We ran rev-vdW-DF2 on the reaction Ru(C2H5)(Cp)* → Ru(C2H5)* + (Cp)* on Ru(10-15) and found that its Ru-C distance in the transition state (breaking bond) is 2.63 Å, its magnitude of the transition state's imaginary frequency (rigid slab) is 66 cm-1, its net Bader charge on the adsorbate in the transition state is -0.57 e and its zero-point correction to the forward barrier is -0.06 eV.

When a complex of C replacing N and C replacing Si in beta-N4Si3 (P6_3/m) (charge +2, C1 but nearly Cs symmetry, atom: the defect's C with the shorter distance to its nearest N, with 2 N and 1 C as neighbours) is calculated with r2SCAN, the single-atom (Einstein) wavenumber (stiffest axis, with all other atoms held) is 1115 cm-1, the single-atom (Einstein) wavenumber (middle axis, with all other atoms held) is 1071 cm-1 and the single-atom (Einstein) wavenumber (softest axis, with all other atoms held) is 667 cm-1.

We ran r²SCAN with HSE06 band edges on F replacing O in cubic Dy2O3 (remark: a further charge may be stable; this method missed its lab check) and found that its highest stable charge is 1 e and its lowest stable charge is 0.00 e.

When the reaction F(g) → F(surface) on F-covered Al(100) at a coverage of 3.1 F atoms/nm², starting from the clean surface (lateral cell area of 1.27 nm²) is calculated with rev-vdW-DF2//r²SCAN+rVV10 (remark: r2SCAN+rVV10 missed its lab check; a rebuilt layer, which a real surface needn't reach), the mean reaction energy (from zero up to this coverage) is -5.62 eV.

We ran HSE06 on Al on Si's site next to Au on Si's site in diamond cubic Si (Fd-3m) (charge -1, spin 1/2, about Cs symmetry, nucleus: Si with 4 Si at 2.35 to 2.37 Å, 2.36 Å from the atom with the most spin, mean of 2 alike) (remark: the isotropic part lacks core polarization) and found that its principal ²⁹Si hyperfine value (smallest in size) is -10.3 MHz, its principal ²⁹Si hyperfine value (middle in size) is -11.5 MHz and its principal ²⁹Si hyperfine value (largest in size) is -22.6 MHz.

When C replacing Si in quartz (O2Si) (P3_221) (best-case growth conditions for incorporation, μ_C = -1.89 eV and μ_Si = -6.86 eV with the elemental standard states as zero) is calculated with r²SCAN with HSE06 band edges + a polaron self-interaction correction (remark: not checked against measurements), the formation energy with Fermi level at valence band top (charge +1) is 0.06 eV.

When GaN (wurtzite), Sc content 50% of cation sites ((0001)-oriented film at -1% biaxial strain, single Ga24Sc24N48 special quasirandom structure) is calculated with r2SCAN (remark: not checked against measurements), the static permittivity perpendicular to c (at fixed strain) is 10.97 and the static permittivity along c (at fixed strain) is 14.26.

We ran LAK on r²SCAN geometries on the P42/mnm phase of SnO2 in which chlorine substitutes for 1.04% of the oxygen atoms (5.7×10²⁰ dopants per cm³) (neutral dopant superlattice, r2SCAN cell parameters of the undoped host, mm2 (C_2v) symmetry at the dopant, SOC excluded) (remark: not checked against measurements; another form is close in energy, and other methods may prefer it) and found that its band velocity relative to the undoped band's (corrected for the array's band folding, at the Fermi surface) is 0.99, its spectral weight kept by the unfolded band (at the Fermi surface) is 98 %, its share of the band on Cl (at the Fermi surface) is 0.6 % and its share of the band on the replaced atom before doping (at the Fermi surface) is 0.4 %.

We ran r2SCAN on Ti-doped polar orthorhombic HfO2 (Pca2₁) with Ti on 6.25% of cation sites ((111) film with ε_xx = ε_yy = +1% in the film plane, one Hf30Ti2O64 SQS supercell, homogeneous reversal, former spacer layers carrying the polarization afterwards and former polar layers acting as spacers) (remark: not checked against measurements) and found that its switching barrier is 36.0 meV per formula unit, its energy of the reversed state relative to the start, with the dopants left in place is 0.0 meV per formula unit and its spontaneous polarization (half the charge switched along c) is 47.0 μC/cm².

We ran PBEsol on the Σ75 (7-51)[11-2] symmetric tilt grain boundary in CsCl-type RuAl (remark: not checked against measurements; may depend on the cell's size) and found that its grain boundary energy is 1.726 J/m².

We ran ωB97M-V//r²SCAN+rVV10 on an inhibitor layer of trimethoxy(propyl)silane (bound by Si(nPr)(OMe)3 → SiC5H13O2* + CH3O*) on amorphous MoO3 with 4.1 OH per nm² (a model of molybdenum's native oxide) (1.46 nm² cell) (remark: r2SCAN+rVV10 missed its lab check on layers' densities and losses; not fully relaxed; one patch of a glass that a learned potential made; the reference surface relaxed to a lower form) and found that its reaction energy per added molecule (from 0.7 to 1.4 per nm²) is -1.23 eV and its reaction energy per added molecule (from 1.4 to 2 per nm²) is -0.38 eV.

When HfCp2Me2 adsorbed on hydroxylated anatase TiO2(001), with 4.7 terminal OH per nm² (coverage 0.78 per nm², intact) is calculated with ωB97M-V//r²SCAN+rVV10 (remark: not checked against measurements; the real surface's reconstruction is left out), the adsorption energy (negative if bound) is -0.90 eV.

When B2 LiPd (crystal structure from r2SCAN) is calculated with HSE06 + Boltzmann transport with a constant mean free path (remark: not checked against measurements), the transverse orbital magnetoresistance Δρ/ρ (averaged over three axes, with field times mean free path at 100 T nm) is 0.032 %, the transverse orbital magnetoresistance Δρ/ρ (averaged over three axes, with field times mean free path at 1000 T nm) is 1.4 %, the longitudinal orbital magnetoresistance Δρ/ρ (averaged over three axes, with field times mean free path at 100 T nm) is 0.008 % and the longitudinal orbital magnetoresistance Δρ/ρ (averaged over three axes, with field times mean free path at 1000 T nm) is 0.47 %.

When Ru replacing Ga in wurtzite GaN (spin state with total moment 3 μB for defect charge 0 and 4 μB for defect charge -1, metastable form of the defect at charge 0) is calculated with HISS (remark: a lower electronic state was found; the spin is unsure; such values missed their lab check), the relaxation energy (charge 0, from the geometry of charge -1) is 0.75 eV, the Huang Rhys factor (charge 0, from the geometry of charge -1) is 14, the effective phonon energy (charge 0, along the 0/-1 configuration coordinate) is 48 meV, the relaxation energy (charge -1, from the geometry of charge 0) is 0.80 eV, the Huang Rhys factor (charge -1, from the geometry of charge 0) is 16 and the effective phonon energy (charge -1, along the 0/-1 configuration coordinate) is 46 meV.

When hydrolytic Si–N scission by the acid H3O⁺(aq) in a Si(NHSiH3)2(OH)-NHSiH3 cluster representing silicon nitride (3 additional explicit water molecules, 1 M etchant, associative mechanism) is calculated with r²SCAN-D4/SMD//B3LYP-D4 (remark: this method missed its lab check; ωB97M-V's Si-N barriers are far below those from measured etch rates), the Gibbs energy barrier at 25 °C (largest rise from the reactants or any minimum reached first) is 52.3 kJ/mol and the log10 of the Eyring rate per bond in s⁻¹ (25 °C, 1 mol/L of etchant) is 3.6.

When the reaction Si-N + H2O → Si-OH + H-N of one molecule with one Si-N bond in non-crystalline Hf2Si2O5N2 (at one 1.69 Å bond picked as typical, with the attacked Si bonded to 3 O and 1 N, and the leaving N to 2 Si and 1 Hf at angles of 121° and 139° to the bond) is calculated with PBE0-D3(BJ) on r²SCAN+rVV10 geometries (remark: barely checked against measurements; a learned potential made the glass; probably about 0.2 eV too low, to judge by coupled cluster on molecules; the search is unsure in glasses with a metal; the attacked bond doesn't fully break), the transition-state energy (relative to the free gas and the empty glass) is 2.11 eV.